Simulation summary

We ran r2SCAN+rVV10 on the reaction OH* → O* + H* (decomposition of an adsorbed fragment; the group's H moves to a surface N atom that is three or more bonds from its site, and its O atom bonds to a surface Ga atom that is two bonds from its site) at two bonded surface atoms (Ga-OH and N-H) on otherwise adsorbate-free GaN(10-10) surface (in-plane supercell area 1.32 nm²) and found that its Bader partial charge of the reacting gallium atom at the transition state is 1.58 e, its Bader partial charge of the reacting nitrogen atom at the transition state is -1.53 e, its Bader partial charge of the reacting oxygen atom at the transition state is -1.23 e and its Bader partial charge of the reacting hydrogen atom at the transition state is 0.48 e.